DFT results

Pd3Pt4Zn2 (space group C2/m, No. 12); r²SCAN; Pd 4d contribution to N(E_F) in states per eV per Pd atom: 0.66; Pt 5d contribution to N(E_F) in states per eV per Pt atom: 1.07; Zn 3d contribution to N(E_F) in states per eV per Zn atom: 0.005
inverse Heusler Mn2RhGa (space group F-43m); r²SCAN; Mn 3d contribution to N(E_F) in states per eV per Mn atom: 0.52; Rh 4d contribution to N(E_F) in states per eV per Rh atom: 0.50; Ga 4s contribution to N(E_F) in states per eV per Ga atom: 0.040; Ga 4p contribution to N(E_F) in states per eV per Ga atom: 0.37
Sn5Se7 (space group C2/m, No. 12); r²SCAN+rVV10; Sn 5s contribution to N(E_F) in states per eV per Sn atom: 0.13; Sn 5p contribution to N(E_F) in states per eV per Sn atom: 0.040; Se 4p contribution to N(E_F) in states per eV per Se atom: 0.18
Ba8GaN2 (space group C2/m); r²SCAN+rVV10; Ba 5d contribution to N(E_F) in states per eV per Ba atom: 0.28; Ga 4s contribution to N(E_F) in states per eV per Ga atom: 0.006; Ga 4p contribution to N(E_F) in states per eV per Ga atom: 0.64; N 2p contribution to N(E_F) in states per eV per N atom: 0.061
TiZn2Si (space group P4/mmm); r²SCAN; Ti 3d contribution to N(E_F) in states per eV per Ti atom: 0.73; Zn 3d contribution to N(E_F) in states per eV per Zn atom: 0.009; Si 3p contribution to N(E_F) in states per eV per Si atom: 0.097
Y3Rh8Zn (space group R3m, No. 160); r²SCAN; Y 4d contribution to N(E_F) in states per eV per Y atom: 0.40; Rh 4d contribution to N(E_F) in states per eV per Rh atom: 0.75; Zn 3d contribution to N(E_F) in states per eV per Zn atom: 0.004
Ag3Au4Al2 (space group C2/m, No. 12); r²SCAN; Ag 4d contribution to N(E_F) in states per eV per Ag atom: 0.052; Au 5d contribution to N(E_F) in states per eV per Au atom: 0.073; Al 3p contribution to N(E_F) in states per eV per Al atom: 0.40
La2AgAl3 (space group Cm, No. 8); r²SCAN; La 5d contribution to N(E_F) in states per eV per La atom: 0.58; La 4f contribution to N(E_F) in states per eV per La atom: 0.057; Ag 4d contribution to N(E_F) in states per eV per Ag atom: 0.039; Al 3p contribution to N(E_F) in states per eV per Al atom: 0.16
Sr2MgPd2Al (space group Ibam, No. 72); r²SCAN; Sr 4d contribution to N(E_F) in states per eV per Sr atom: 0.53; Pd 4d contribution to N(E_F) in states per eV per Pd atom: 0.16; Al 3p contribution to N(E_F) in states per eV per Al atom: 0.78
Sc5Ni4In (space group P4/mmm, No. 123); r²SCAN; Sc 3d contribution to N(E_F) in states per eV per Sc atom: 0.58; Ni 3d contribution to N(E_F) in states per eV per Ni atom: 0.45; In 5s contribution to N(E_F) in states per eV per In atom: 0.027; In 5p contribution to N(E_F) in states per eV per In atom: 0.30
La2CuAl2 (space group C2/m); r²SCAN; La 5d contribution to N(E_F) in states per eV per La atom: 0.94; La 4f contribution to N(E_F) in states per eV per La atom: 0.11; Cu 3d contribution to N(E_F) in states per eV per Cu atom: 0.12; Al 3p contribution to N(E_F) in states per eV per Al atom: 0.53
NbAuB (space group Cmcm, No. 63); r²SCAN; Nb 4d contribution to N(E_F) in states per eV per Nb atom: 0.68; Au 5d contribution to N(E_F) in states per eV per Au atom: 0.091; B 2p contribution to N(E_F) in states per eV per B atom: 0.060
magnesium silicide (space group P4/nmm, No. 129); r²SCAN; Si 3p contribution to N(E_F) in states per eV per Si atom: 0.56
Fe3RhAs8 (space group P2/m, No. 10); r²SCAN; Fe 3d contribution to N(E_F) in states per eV per Fe atom: 0.31; Rh 4d contribution to N(E_F) in states per eV per Rh atom: 0.50; As 4s contribution to N(E_F) in states per eV per As atom: 0.013; As 4p contribution to N(E_F) in states per eV per As atom: 0.12
Hf2Mn2Si2C (space group C2/m, No. 12); r²SCAN; Hf 5d contribution to N(E_F) in states per eV per Hf atom: 0.43; Mn 3d contribution to N(E_F) in states per eV per Mn atom: 0.78; Si 3p contribution to N(E_F) in states per eV per Si atom: 0.11; C 2p contribution to N(E_F) in states per eV per C atom: 0.12
La12Co5Sb (space group Immm, No. 71); r²SCAN; La 5d contribution to N(E_F) in states per eV per La atom: 0.78; La 4f contribution to N(E_F) in states per eV per La atom: 0.070; Co 3d contribution to N(E_F) in states per eV per Co atom: 0.40; Sb 5s contribution to N(E_F) in states per eV per Sb atom: 0.016; Sb 5p contribution to N(E_F) in states per eV per Sb atom: 0.15